{"formula": "RuNi₂Cu", "sg": "P6̄m2, hexagonal", "xc": "DFT-PBEsol", "near-Fermi-level density of states (DOS, window half-width ≈ 0.2 eV) [states/eV per atom]": 1.061, "mean Fermi velocity ⟨v_F⟩ [10⁵ m/s]": 3.221, "Hill-averaged shear modulus G_H [GPa]": 92.61, "Young's modulus (Voigt–Reuss–Hill average) [GPa]": 245.2, "elastic constant C11 [GPa]": 375.2, "elastic constant C12 [GPa]": 176.3}
{"formula": "ZrScInAl", "sg": "I4/mmm", "xc": "DFT-PBEsol", "near-Fermi-level density of states (DOS, window half-width ≈ 0.2 eV) [states/eV per atom]": 0.849}
{"formula": "Mg₂Sc₆CO", "sg": "Fm3̄m, cubic", "xc": "DFT-r2SCAN", "near-Fermi-level density of states (DOS, window half-width ≈ 0.2 eV) [states/eV per atom]": 0.889}
{"formula": "Ta2W3V4", "sg": "P-3m1", "xc": "WC", "near-Fermi-level density of states (DOS, window half-width ≈ 0.2 eV) [states/eV per atom]": 1.133}